{"compound": "Co4GeSi3", "space_group": "P2_1", "system": "at a pressure of 2.5 GPa", "method": "DFT-LDA", "density of states within about 0.4 eV of the Fermi level [states/eV per atom]": 0.392}
{"compound": "MoN6Nb2Ta2Zr", "space_group": "P-6", "method": "GGA-PBE", "density of states within about 0.4 eV of the Fermi level [states/eV per atom]": 0.151}
{"compound": "HfSi8Ti2Zr", "space_group": "Amm2", "system": "(001) in-plane biaxial strain of +2%, no out-of-plane cell relaxation", "method": "AM05", "density of states within about 0.4 eV of the Fermi level [states/eV per atom]": 0.297}
{"compound": "Al10CuMo", "space_group": "R-3", "method": "GGA-PBEsol", "density of states within about 0.4 eV of the Fermi level [states/eV per atom]": 0.498}
{"compound": "cubic O3SrV", "system": "collinear AFM, moments changing sign from one (001) plane to the next", "method": "GGA-PBE", "density of states within about 0.4 eV of the Fermi level [states/eV per atom]": 0.341, "energy relative to the ferromagnetic start [meV per V atom]": -2.91}
{"compound": "MoS10Sn4", "space_group": "P-3m1", "system": "at a pressure of 6 GPa", "method": "rVV10", "remark": "doubtful: the average over energy may be far from the value at the Fermi level itself, and can even change the other way", "density of states within about 0.4 eV of the Fermi level [states/eV per atom]": 0.193}
{"compound": "Sr2RuNbO6", "space_group": "I4/m", "method": "GGA-PBEsol", "remark": "doubtful", "density of states within about 0.4 eV of the Fermi level [states/eV per atom]": 0.300, "spin polarisation near the Fermi level [%]": -52.25}
{"compound": "dicopper tin trisulfide", "space_group": "Cm", "system": "-2% [100] uniaxial strain", "method": "GGA-PBEsol", "density of states within about 0.4 eV of the Fermi level [states/eV per atom]": 0.353, "energy relative to the unstrained cell [meV/atom]": 1.434, "uniaxial stress, positive in tension [GPa]": -1.138}